DFT results

* the gas-phase abstraction ReCl5 + CH3 → ReCl4 + CH3Cl: transition-state theory with Eckart tunneling on ωB97M-V//ωB97X-D3(BJ) (remark: not checked against measurements; strong spin-orbit coupling is left out) log₁₀[k∞(100 °C)/(cm³ molec⁻¹ s⁻¹)] -13.4, log₁₀[k∞(200 °C)/(cm³ molec⁻¹ s⁻¹)] -13.0, log₁₀[k∞(300 °C)/(cm³ molec⁻¹ s⁻¹)] -12.8, log₁₀[k∞(400 °C)/(cm³ molec⁻¹ s⁻¹)] -12.7
* Ba4Ti3O10 (Ruddlesden-Popper), (001) film, +2% biaxial strain, Fmm2, axes of the ideal Ruddlesden-Popper cell with a ≤ b: GGA-PBEsol (remark: not checked against measurements) site-averaged Ti polar displacement δa 0.148 Å, b component of the average Ti polar displacement 0.148 Å, average polar displacement of Ti along c 0.000 Å